Calculated properties

1. MgSeO4 (Cmcm): r2SCAN theoretical density 3.83 g/cc, E_compound − E_competing phases -70 meV per atom, cohesive energy 4.17 eV/atom
2. Pt2CuZn (Fm-3m): r2SCAN theoretical density 15.73 g/cc, E_compound − E_competing phases -7 meV per atom, cohesive energy 4.60 eV/atom, electronic density of states at the Fermi level N(EF) 0.16 per eV per atom
3. CrF3 (I4132): r2SCAN+U+rVV10 theoretical density 2.52 g/cc, E_compound − E_competing phases 134 meV per atom; vs measured: CrF3 (R-3c): density = 3.8 g/cm³ (288 to 298 K)
4. Ti5Rh6Sn6 (R-3m): r2SCAN theoretical density 8.09 g/cc, cohesive energy 5.12 eV/atom, electronic density of states at the Fermi level N(EF) 0.66 per eV per atom